Calculated properties

formula; space group; case; functional; remark; result
Ga2SeS; -; Se-site Bi (Bi_Se) in a sheet, 1 of 8 replaced; MS0; doubtful; vacuum work function 5.65 eV
CsGaH4; Pnma, no. 62; Ga-site Sn (Sn_Ga), Sn doping level: 25%; N12; -; "calculated widest band gap in the vicinity of the Fermi level 1.019 eV; calculated E_LUMO − E_HOMO 0.000 eV"
RbMgBi; P4/nmm, no. 129; Bi-site Sb (Sb_Bi), 1 of 8 replaced; r²SCAN; -; "cell parameter a 4.965 angstrom; c-axis lattice parameter 8.704 angstrom; average distance from the dopant site to its 4 nearest neighbors 2.945 angstrom; ΔV_atom/V_atom -0.662 %"
CsRbK2Pt2Te4; C2, no. 5; -; r²SCAN; doubtful; electron effective mass 0.47 m_e
Ta3Nb2Te4; Cm; -; GGA-PBEsol; doubtful: the cell and its end members may not have kept one structure; mixing energy relative to Nb5Te4 and Ta5Te4 in the I4/m structure 17.26 meV atom⁻¹
Zr4N3O; Cmmm, no. 65; -; r²SCAN; -; "DOS within ~0.4 eV of EF 0.332 states/eV per atom; GH 128.4 GPa; Hill-averaged Young's modulus 326.6 GPa; isotropic Poisson ratio (VRH) 0.272; polycrystalline longitudinal elastic wave velocity vl 7.517 km/s; aggregate shear-wave velocity VS 4.207 km/s"
MgNi2H3; Cmce, no. 64; (110)-oriented surface, 9.9 Å thick film; r2SCAN+rVV10; doubtful: it includes the strain energy of another functional's geometry; E_surf 1.29 J m⁻²
Ruddlesden-Popper Sr2TiO4; -; Ti-site Mn (Mn_Ti), 1 of 5 replaced; r²SCAN; -; net spin magnetic moment per cell 3 μB
Rb2ZrCl4Br2; I4/m, no. 87; -; GAM; doubtful: it includes the strain energy of another functional's geometry; formation energy from the elements -1.79 eV per atom
Zr2AgIn; P4/mmm, no. 123; (110)-oriented surface, 8.8 Å thick film; vdW-DF-C09; doubtful: it includes the strain energy of another functional's geometry; E_surf 1.81 J m⁻²
Sc3Ru2Al; P4/mmm, no. 123; -; r²SCAN; -; DOS within ~0.2 eV of EF 0.468 states/eV per atom
Zr4TiN5; I4/m; -; MACE-MPA-0 (machine-learned potential); -; bulk modulus B0 253 GPa
Ta2MoZnGa; Pmc2_1, no. 26; -; r²SCAN; doubtful: the cell and its end members may not have kept one structure; mixing energy relative to Ta2MoGa2 and Ta2MoZn2 in the P4/mbm structure -36.44 meV atom⁻¹
Mg2Sc6N; Fm-3m, no. 225; -; HISS; -; DOS within ~0.2 eV of EF 0.586 states/eV per atom
K2NiF4-type Ba2SnO4; -; (100)-oriented surface, 10.4 Å thick film; HSE12; -; calculated bandgap 3.78 eV
NbMoPt2Al4; Pmm2, no. 25; neutral vacant Al site (Va_Al) (site 4 of 4), supercell size: 32 atoms; HSEsol; -; DOS within ~0.4 eV of EF 0.465 states/eV per atom